First-principles data

With r²SCAN+rVV10, we obtain for initially clean Ge(100)-p(2×2) with buckled dimers after adsorption of 12.5 S atoms per nm² (1.28 nm² surface cell) (remark: a rebuilt layer, which a real surface needn't reach; from a provisional projection) an average ICOHP of the S-Ge bonds for added S coordinated to 2 Ge of -5.89 eV and an average S–Ge ICOBI of added S atoms coordinated to 2 Ge of 0.92.